Computed values

optB86b-vdW gives TaNbSi2 (space group R-3m) (remark: doubtful: it includes the strain energy of another functional's geometry) a ΔE_f of -0.12 eV per atom.
SevenNet-0 (machine-learned potential) gives AsAu3S3 (space group No. 161) a ΔE_f of -0.05 eV per atom.
SevenNet-0 (machine-learned potential) gives ordered Mg0.5Zn0.5O (space group No. 156) a ΔE_f of -2.07 eV per atom.
SevenNet-l3i5 (machine-learned potential) gives CdHg3Te6Zn2 (space group No. 156) a ΔE_f of -0.30 eV per atom.
PBE+U gives BaCr3O7 (space group No. 59) a ΔE_f of -2.16 eV per atom.
PW91 predicts that Hf2ZrCN2 (space group C2) (C2 order) (remark: doubtful: it includes the strain energy of another functional's geometry) has a ΔE_f of -1.58 eV per atom.
PET-OMat-S (machine-learned potential) gives Co6Ge5PtZr (space group No. 187) a ΔE_f of -0.25 eV per atom.
PBE+U gives Gd2SCl4 (space group C2/c) a ΔE_f of -2.64 eV per atom.
DFT-LDA gives cubic boron nitride a ΔE_f of -1.57 eV per atom. In the lab, it shows a formation enthalpy of -266.1 kJ/mol (cubic (c-BN), 298 K).
GGA-PBEsol predicts that Cd2Mg3Se8Zn3 (space group No. 35) has a ΔE_f of -0.83 eV per atom.
PET-OMat-S (machine-learned potential) predicts that wurtzite cadmium telluride (space group No. 186) has a ΔE_f of -0.46 eV per atom. In the lab, CdTe (F-43m) shows a formation enthalpy of -102 kJ/mol (298 K).
r²SCAN gives Cl3LiNb (space group No. 194) a ΔE_f of -1.33 eV per atom.
GGA-PBE gives aluminium vanadate (AlVO4) (space group No. 113) a ΔE_f of -2.42 eV per atom.
revPBE gives Ge2S5SbSc (space group No. 156) (remark: doubtful: it includes the strain energy of another functional's geometry) a ΔE_f of -0.60 eV per atom.
GGA-PBE predicts that ordered AlAs0.5P0.5 (space group No. 216) (remark: doubtful: it includes the strain energy of another functional's geometry) has a ΔE_f of -0.55 eV per atom.
GGA-PBE gives Al2BaO6Zr (space group No. 123) a ΔE_f of -2.85 eV per atom.